{"formula": "bilayer of H-MoSTe (S-Mo-Te from the bottom) on WSe2 sliding from AbA BcB to AbA CaC stacking", "case": "bottom-up stacking notation, uppercase anions, strained into a commensurate 1×1 cell", "xc": "r²SCAN+rVV10", "remark": "not checked against measurements", "interlayer binding energy (in AbA BcB stacking) [meV/Å²]": 22.34, "sliding barrier (out of AbA BcB stacking) [meV per unit cell]": 20.49, "sliding barrier per area (out of AbA BcB stacking) [meV/Å²]": 2.140, "sliding barrier Eb from the AbA CaC state [meV per unit cell]": 12.71, "peak interlayer shear stress (out of AbA BcB stacking) [MPa]": 533}
{"formula": "5-layer stack of WS2 in AbA BcB CaC AbA BaB stacking", "case": "site order: bottom to top, uppercase = anion", "xc": "DFT-LDA", "remark": "not checked against measurements; the LDA lacks long-range dispersion", "Eb per interface [meV/Å^2]": 12.25}
{"formula": "5-layer stack of MoS2 in AbA BaB CbC BcB CbC stacking", "case": "site order: bottom to top, uppercase = anion", "xc": "r²SCAN+rVV10", "remark": "not checked against measurements", "Eb per interface [meV/Å^2]": 22.30, "electrostatic potential of the top vacuum region relative to the bottom one [mV]": 56.9, "out-of-plane 2D polarization (positive upward) [pC/m]": 0.504}
{"formula": "bilayer of MoSSe (S-Mo-Se from the bottom) on MoSe2 sliding from AbA BcB to AbA CaC stacking", "case": "bottom-up stacking notation, uppercase anions, strained into a commensurate 1×1 cell", "xc": "DFT-LDA", "remark": "not checked against measurements; the LDA lacks long-range dispersion", "interlayer binding energy (in AbA BcB stacking) [meV/Å²]": 13.96}